Calculated properties

We ran r2SCAN on LaNi2Zn10 [Fmmm] and found that its ε2^inter(0.5 eV) is 138, its ε2^inter(0.75 eV) is 64, its ε2^inter(1 eV) is 40, its ε2^inter(1.25 eV) is 28, its ε2^inter(1.5 eV) is 25 and its ε2^inter(2 eV) is 24.
We ran r2SCAN on Y3Rh2Pd [P4/mmm] and found that its ε2^inter(0.5 eV) is 73, its ε2^inter(0.75 eV) is 39, its ε2^inter(1 eV) is 26, its ε2^inter(1.25 eV) is 18, its ε2^inter(1.5 eV) is 14 and its ε2^inter(2 eV) is 9.0.
When Ca5LaTl6 [Cmmm] is calculated with r2SCAN, the ε2^inter(3 eV) is 7.3 and the ε2^inter(5 eV) is 5.6.
We ran r2SCAN on La2Ir4ZnGe3 [P-4m2] and found that its ε2^inter(3 eV) is 15 and its ε2^inter(5 eV) is 8.5.
We ran r2SCAN on La2Pd3CuP4 [P-4m2] and found that its ε2^inter(0.5 eV) is 52, its ε2^inter(0.75 eV) is 47, its ε2^inter(1 eV) is 27, its ε2^inter(1.25 eV) is 18, its ε2^inter(1.5 eV) is 12 and its ε2^inter(2 eV) is 11.
We ran r2SCAN on LaPtIn [Pnma] and found that its ε2^inter(3 eV) is 12 and its ε2^inter(5 eV) is 8.0.
We ran r2SCAN on Ag3Zn4Ga2 [P3m1] and found that its ε2^inter(3 eV) is 8.0 and its ε2^inter(5 eV) is 2.5.
We ran r2SCAN on ScCuZn3 [P21/m] and found that its ε2^inter(0.5 eV) is 77, its ε2^inter(0.75 eV) is 49, its ε2^inter(1 eV) is 43, its ε2^inter(1.25 eV) is 34, its ε2^inter(1.5 eV) is 25 and its ε2^inter(2 eV) is 14.
When La5YSe6 [C2/m] is calculated with r2SCAN+rVV10, the ε2^inter(3 eV) is 1.5 and the ε2^inter(5 eV) is 7.4.
When Ni2Te3 [R-3m] is calculated with r2SCAN+rVV10, the ε2^inter(3 eV) is 8.1 and the ε2^inter(5 eV) is 7.1.
When Fe6RhIr [P4/mmm] is calculated with r2SCAN, the ε2^inter(0.5 eV) is 56, the ε2^inter(0.75 eV) is 48, the ε2^inter(1 eV) is 31, the ε2^inter(1.25 eV) is 29, the ε2^inter(1.5 eV) is 25 and the ε2^inter(2 eV) is 25.
When Pr2Rh3Si [R-3m] is calculated with r2SCAN, the ε2^inter(3 eV) is 16 and the ε2^inter(5 eV) is 8.5.
We ran r2SCAN on ZrPd15Bi4 [P4/mmm] and found that its ε2^inter(0.5 eV) is 46, its ε2^inter(0.75 eV) is 40, its ε2^inter(1 eV) is 33, its ε2^inter(1.25 eV) is 27, its ε2^inter(1.5 eV) is 27 and its ε2^inter(2 eV) is 33.
We ran r2SCAN on LiPdGa [P-3m1] and found that its ε2^inter(3 eV) is 8.6 and its ε2^inter(5 eV) is 4.7.
We ran r2SCAN on Ti3NbN [C2/m] and found that its ε2^inter(0.5 eV) is 93, its ε2^inter(0.75 eV) is 53, its ε2^inter(1 eV) is 40, its ε2^inter(1.25 eV) is 34, its ε2^inter(1.5 eV) is 29 and its ε2^inter(2 eV) is 22.
We ran r2SCAN on Sr3PdAl3Si2 [P-62m] and found that its ε2^inter(0.5 eV) is 12, its ε2^inter(0.75 eV) is 21, its ε2^inter(1 eV) is 30, its ε2^inter(1.25 eV) is 28, its ε2^inter(1.5 eV) is 19 and its ε2^inter(2 eV) is 25.
We ran r2SCAN on Ti3Ni4P4 [Immm] and found that its ε2^inter(0.5 eV) is 51, its ε2^inter(0.75 eV) is 33, its ε2^inter(1 eV) is 30, its ε2^inter(1.25 eV) is 27, its ε2^inter(1.5 eV) is 22 and its ε2^inter(2 eV) is 21.
When LaGaAl [Pnma] is calculated with r2SCAN, the ε2^inter(3 eV) is 17 and the ε2^inter(5 eV) is 8.5.
When SrCu6Zn6 [Immm] is calculated with r2SCAN, the ε2^inter(0.5 eV) is 128, the ε2^inter(0.75 eV) is 86, the ε2^inter(1 eV) is 59, the ε2^inter(1.25 eV) is 30, the ε2^inter(1.5 eV) is 18 and the ε2^inter(2 eV) is 9.7.
We ran r2SCAN on BaPd2InSi [P4/nmm] and found that its ε2^inter(0.5 eV) is 68, its ε2^inter(0.75 eV) is 46, its ε2^inter(1 eV) is 36, its ε2^inter(1.25 eV) is 25, its ε2^inter(1.5 eV) is 16 and its ε2^inter(2 eV) is 13.
When Sc2IrSi3 [Cm] is calculated with r2SCAN, the ε2^inter(3 eV) is 16 and the ε2^inter(5 eV) is 11.
We ran r2SCAN on Y2Rh4ZnGe3 [P-4m2] and found that its ε2^inter(0.5 eV) is 79, its ε2^inter(0.75 eV) is 43, its ε2^inter(1 eV) is 35, its ε2^inter(1.25 eV) is 25, its ε2^inter(1.5 eV) is 21 and its ε2^inter(2 eV) is 15.
We ran r2SCAN on Ni6Ge2As [P-62m] and found that its ε2^inter(3 eV) is 10 and its ε2^inter(5 eV) is 9.2.
We ran r2SCAN on Sc2ZrZnN [P4/mmm] and found that its ε2^inter(3 eV) is 12 and its ε2^inter(5 eV) is 5.9.